Calculations on Ca/Hf co-substituted AlN in the layered hexagonal phase, kept flat, with cation-site fractions of 8.33% and 8.33%, respectively (epitaxially strained to the (0001) plane of the wurtzite phase at +3% biaxial strain, single Al₄₀Ca₄Hf₄N₄₈ SQS) with r²SCAN+rVV10 yield a cell volume divided by the number of cation sites of 20.70 Å3, an axial ratio of 1.331 and a σ∥ (mean in-plane stress, tensile positive) of -10.7 GPa.

Calculations on a pair made of a substitutional N impurity at the O site and the O vacancy in alpha-alumina (spin-polarized, total moment 0 μB at charge state +3 and 1 μB at charge state +2, not the lowest-energy structure but a metastable one at charge state +3) with HISS (remark: a lower electronic state was found; such values missed their lab check) yield a lattice relaxation energy in charge state +3, starting from the relaxed structure of charge state +2 of 2.52 eV and a lattice relaxation energy in charge state +2, starting from the relaxed structure of charge state +3 of 4.81 eV.

Calculations on the initial complex of ScBr₃ with BCl₃ on the gas-phase ligand-exchange pathway to ScBr₂Cl + BBrCl₂ (multiplicity: singlet) with ωB97M-V//ωB97X-D3(BJ) (remark: not checked against measurements) yield a ΔH(298 K) relative to separated reactants of -53.9 kJ mol⁻¹.

With r²SCAN-D4/SMD//B3LYP-D4, we obtain for Zr–O bond cleavage by HCl in the zirconium silicate cluster model Zr(OSiH₃)₂(OH)-OSiH₃ in aqueous solution (3 additional explicit water molecules, 1 M preassociated etchant, incoming ligand binds to the metal first) (remark: this method missed its lab check; the change with temperature is unreliable; B3LYP-D4 and ωB97M-V disagree, so the saddle may be misplaced; the metal has fewer neighbors than in many solids, so may react far more easily than its film; the metal may hold too few waters; ωB97M-V's barriers on metals are below measured ones; forms with a further bridge, which can be much lower, were left out) a base-10 logarithm of the per-bond Eyring rate in s⁻¹ at 80 °C and a pre-associated etchant concentration of 1 mol L⁻¹ of 3.6.

Calculations on a free-standing 1.24 nm thick (100) film of cobalt disilicide in Fm-3m (9 atomic layers thick, Si-terminated top and bottom, top side covered with 7.1 ordered O adatoms per nm², current in the [011] direction at 300 K) with PBEsol on rescaled r²SCAN geometries (remark: not checked against measurements) yield a width-normalized ballistic conductance at ΔEF = -0.2 eV of 9.85 G₀/nm, a width-normalized ballistic conductance at ΔEF = -0.1 eV of 9.62 G₀/nm, a width-normalized ballistic conductance at ΔEF = +0.1 eV of 9.38 G₀/nm and a width-normalized ballistic conductance at ΔEF = +0.2 eV of 8.54 G₀/nm.

Calculations on Ge on Zr's site in amorphous Zr41Si11N48 (mean over sites) with r2SCAN (remark: not checked against measurements; a learned potential made the glass; other atoms move most in some hops; some hops differ from the host atom's; sites were chosen for an easy hop of the host's atom) yield a vacancy-assisted diffusion activation energy measured from the Zr self-diffusion value (difference of migration barriers, less the binding to the vacancy) of -1.27 eV.

Calculations on the reaction SiH2Cl2 → SiH2Cl* + Cl* (dissociative adsorption) on bare Co(0001) facet (A = 0.84 nm² per surface cell) with rev-vdW-DF2//r²SCAN+rVV10 (remark: not checked against measurements) yield an overall reaction energy, from the separated reactants to the product of -2.27 eV.

With r²SCAN+rVV10//rev-vdW-DF2, we obtain for the decomposition of surface-bound SiHCl₃ to surface-bound SiHCl₂ and Cl on Si-terminated IrSi(011) (b < a < c) bearing an Ir precoverage of 19.1 per nm² (in-plane cell area 1.57 nm²) (remark: the same calculation in rev-vdW-DF2 missed its lab check on clean surfaces' barriers; the surface itself rearranges; the saddle is mainly another motion than the bond's breaking) a transition-state energy relative to the gas-phase reactant of -0.72 eV.

Calculations on interstitial N at the 90° Shockley partial in C in Fd-3m (Burgers vector 1/6⟨112⟩, line along ⟨110⟩, glide plane (111), core structure: glide set, with the double-period reconstruction, one defect per 10.1 Å of line) with HSE06 on r²SCAN geometries (remark: not checked against measurements) yield a thermodynamically stable defect charge state at the core, midgap Fermi level of 1 e, a most stable charge state in the bulk with the Fermi level at mid-gap of 0.00 e, a charge transition level ε(+1/0) at the dislocation core, relative to the bulk VBM of 2.82 eV, a charge transition level ε(0/-1) at the dislocation core, relative to the bulk VBM of 3.17 eV, a charge transition level ε(+1/0) in the bulk, relative to the VBM of 0.69 eV and a charge transition level ε(0/-1) in the bulk, relative to the VBM of 4.01 eV.

Calculations on an O atom (bonded to 1 In and 2 Ga; 2.71 Å from the defect) at interstitial H (charge -1; as a hydroxyl; nearest metals Ga at 2.3 Å, In at 2.7 Å, In at 2.8 Å, In at 3.1 Å and Ga at 3.2 Å) in amorphous In-Ga-Zn oxide (In:Ga:Zn = 2:3:1) with LAK on r²SCAN geometries (remark: such values missed their lab check; a learned potential made the glass; it may ionize in a larger cell; metals trap two of the electrons, and in HSE06 such forms are almost never as stable as charge +1) yield a ¹⁷O quadrupolar coupling constant C_Q of 5.64 MHz.

Calculations on cleavage of the MnI(CO)₂–CO bond in gas-phase MnI(CO)₃ with CCSD(T)//ωB97X-D3(BJ) (remark: not checked against measurements; some of this molecule's thresholds have a large triples correction; a ground state's spin is unsure) yield a bond dissociation energy D_0 of 1.21 eV.

With r²SCAN-D4//ωB97X-D3(BJ), we obtain for the gas-phase proton-transfer reaction Si(CH₃)₃(OH) + H₂O → Si(CH₃)₂(OH)₂ + CH₄ (remark: the same calculation in ωB97M-V missed its lab check on activation energies) an enthalpy of the singlet transition state relative to the separated reactants at 298 K of 158.9 kJ mol⁻¹.